First-principles data

diamond (C), substitutional Cu dopant, in its lowest form at each charge | DFT-HSE06 | relaxation volume in charge state -1 with the Fermi level at the valence band maximum 9.2 Å3 | relaxation volume in charge state -1 with the Fermi level at the conduction band minimum 8.3 Å3 | biaxial strain coefficient of the defect formation energy ((001) plane, tensile positive), lowest value over all orientations, charge state -1, Fermi energy at the valence-band edge -533 meV/% | upper bound over defect orientations of the formation energy change per unit tensile biaxial strain in the (001) plane, charge -1, Fermi level at VBM -444 meV/% | strain sensitivity of the defect formation energy under [110] uniaxial tensile stress, signed minimum over orientations (q = -1, Fermi level at VBM) -341 meV/% | upper limit over orientations of the formation energy vs. tensile strain slope, uniaxial stress along [110], charge -1, Fermi energy at the valence band edge -187 meV/%
wurtzite GaN (#186), interstitial W, net spin 1 μB at charge +3 and 2 μB at charge +2, in a metastable form at charge +2 | HISS (remark: such barriers missed their lab check, and real ones can be far lower) | Marcus barrier height for electron trapping at the defect with charge +3 0.26 eV | hole capture barrier from Marcus theory (initial charge state +2) 0.82 eV
gas-phase dissociative electron attachment e⁻ + SnMe(NH2) → SnMe + NH2⁻ | CCSD(T)//ωB97X-D3(BJ) (remark: not checked against measurements) | thermodynamic energy threshold E_thr at 0 K 2.54 eV
dissociative electron capture by CrO₂Cl(NH₂) in the gas phase giving CrO₂Cl + NH₂⁻ | r2SCAN-D4//ωB97X-D3(BJ) (remark: not checked against measurements; the double hybrid and the other functionals disagree) | thermodynamic energy threshold E_thr at 0 K 2.63 eV
Zr₅AlSn₃ (#193), r2SCAN structure | DFT-r2SCAN | ρ₀λ product along a (constant mean free path approximation) 37.6 ×10⁻¹⁶ Ω m² | c-axis ρ₀λ figure of merit in the constant-mean-free-path approximation 12.0 ×10⁻¹⁶ Ω m² | resistivity times electron mean free path (same λ for all states, from the directional mean of the conductivity) 21.9 ×10⁻¹⁶ Ω m²
fluorinated β-Ga2O3(010), with 11.6 F per nm², ligand transfer F* + NbCl5 → Cl* + NbFCl4, which hands Cl to a top Ga atom (originally bonded to 3 F and 2 O), 1.37 nm² cell | r2SCAN+rVV10 (remark: not checked against measurements; the ligand ends on another atom; the surface is metastable, as it has a lower form) | energy of the separated products relative to the separated reactants -0.57 eV | reaction energy of the product desorption step 1.02 eV
aqueous acid–base equilibrium [Hf(C₆H₄O₂)(OH)₂(H₂O)₂] ⇌ H⁺ + [Hf(C₆H₄O₂)(OH)₃(H₂O)]⁻, ligand, in any protonation state: catecholate | r2SCAN-D4/SMD//B3LYP-D4 with no outer waters and a literature proton hydration energy (remark: the same calculation in ωB97M-V/SMD missed its lab check; the method's mean absolute error on like measurements is 4.0 log units) | acid dissociation constant (pKa) at 25 °C 5.1
bare Mo(110), C atom (bonded to H, 2 C and Co; one of 5 alike) of intact adsorbed CoCp(CO)2, coverage 0.89 per nm² | RPBE ΔSCF on r2SCAN+rVV10 geometries (remark: not checked against measurements) | core-level C 1s binding-energy shift (relative to C bonded to H, 2 C and Co in gaseous CoCp(CO)2, after adding the adsorbate-free surface's work function) -1.74 eV